First-principles data

formula	case	method	remark	α minus β electron population on the first reactant's atoms
intermediate in the gas-phase exchange of ligands between MoCl₄ and BH₃ to give MoHCl₃ and BH₂Cl	triplet, with both the old and the new bonds	ωB97X-D3(BJ)	-	1.96
transition state of the gas-phase ligand exchange Co(acac)2 + BH3 → CoH(acac) + BH2OC(CH3)(CHC(CH3)(O))	quartet path, step 2 of 2; acac: acetylacetonate	ωB97X-D3(BJ)	-	2.85
TS for the abstraction HfI₄ + SiH₃ → HfI₃ + SiH₃I in the gas phase	doublet path	ωB97X-D3(BJ)	-	0.75
the transition state of the gas-phase silylation RhCl3 + SiH4 → Rh(SiH3)Cl2 + HCl	triplet path	ωB97X-D3(BJ)	-	2.04
transition state of the gas-phase ligand exchange Ni(acac)2 + AlH3 → NiH(acac) + AlH2(acac)	triplet path, step 2 of 2; acac: acetylacetonate	ωB97X-D3(BJ)	-	1.81
reactant complex of the gas-phase reaction MoH2Cp2 + Si(OSiH3)3 → MoHCp2 + SiH(OSiH3)3	doublet; second reactant: a molecular model of an E′ centre, which is a threefold Si with an unpaired electron; surface modeled: silica	ωB97X-D3(BJ)	-	0.97
product-side complex on the gas-phase ligand-exchange pathway from IrCl₃ + Si₂H₆ to IrHCl₂ + SiH₃SiH₂Cl	triplet	ωB97X-D3(BJ)	-	1.82
product complex of the gas-phase oxygen transfer Ir(EtCp) + N2O → IrO(EtCp) + N2	triplet	ωB97X-D3(BJ)	-	1.01
gas-phase ligand-exchange TS for MoI₄ + Si₂H₆ → MoHI₃ + SiH₃SiH₂I	triplet path	ωB97X-V	-	1.97
TS for the abstraction IrCl₃ + CH₃ → IrCl₂ + CH₃Cl in the gas phase	quartet path	ωB97X-D3(BJ)	-	2.81
reactant complex of the gas-phase abstraction Co(tmeda)Cl2 + SiH3 → Co(tmeda)Cl + SiH3Cl	triplet; tmeda: tetramethylethylenediamine	ωB97X-D3(BJ)	spin-contaminated	2.27